At the r²SCAN+U level, MoCu2O4 [I4_1/a] shows a formation energy of -1.20 eV/atom. According to r2SCAN, Ni7Cu5 [P63] has a shear modulus G of 75 GPa and a Young's modulus of 198 GPa. According to r2SCAN, Zn4Sc3Li [Im-3m] has an atomic volume of 17.9 Å³ per atom. According to r²SCAN+rVV10, Bi4TeSe5 [P2/m] has a formation energy of -0.39 eV/atom. At the r²SCAN+rVV10 level, NaGeO4H3 [R-3] shows a calculated band-gap energy of 4.62 eV. At the r2SCAN level, CuPt2Pd [Cmmm] shows a magnetic moment per atom of 0.00 Bohr magnetons per atom. According to r2SCAN, a (0 0 1) slab of NbNiO4 [C2/m] has a vacuum work function of 6.42 eV. At the r2SCAN level, In2Ca5O6 [R-3m] shows a K0 of 55 GPa. At the r2SCAN level, a (0001) slab of CuPt2Pd2 [P-3m1] (slab: large) shows a r²SCAN adsorption energy of H2O of -0.35 eV. At the HSE06+D3 level, AlZnAsSe [R3m] shows a calculated minimum direct band gap of 2.56 eV, a calculated E_gap with SO coupling of 2.45 eV, a density of 4.62 g cm⁻³ and a decomposition energy (negative if stable) of 4 meV atom⁻¹. At the derived from the study of a defect (r²SCAN, against HSE06's band edges), and from the study of self-trapping (r²SCAN, with the carrier's self-interaction removed) level, Ge3SiO8 [Cmmm] shows an energy change on substituting a proton for a hole of -1.22 eV. At the r²SCAN+U+rVV10 level, Cu3O4 [Cmmm] shows a density of 5.08 g cm⁻³, a decomposition energy (negative if stable) of 194 meV atom⁻¹ and a total DOS at the Fermi energy of 0.19 per eV per atom. At the r2SCAN level, the (103) surface of YInTiO5 [Pnma] shows a surface energy γ of 1.02 J m⁻². At the r2SCAN level, Hf7Y2N10 [C2/m] shows an atomic volume of 13.5 Å³ per atom. According to r²SCAN+rVV10, Al2Li4SbTe2I3 [P-4m2] has a formation energy of -0.98 eV/atom. According to r2SCAN, Al12Co16Sr4LiNaSi4 [P4/mmm] has a magnetic moment per atom of 0.00 Bohr magnetons per atom.